DFT results

| Compound | System | Method | Remark | Energy relative to AbbA BcA stacking [meV per unit cell] | Interlayer spacing between the facing atomic planes [Å] | Electrostatic potential step (vacuum above minus below) [mV] |
|---|---|---|---|---|---|---|
| parallel bilayer of MgBr2 on GaSe with its upper layer shifted 5/12 of the cell's long diagonal from AbbA AbC stacking | sites lettered from the bottom, anions in capitals, strained to a common lattice, AbbA BcA is at 1/3 | r²SCAN+rVV10 | not checked against measurements | 6.58 | 3.391 | 95.6 |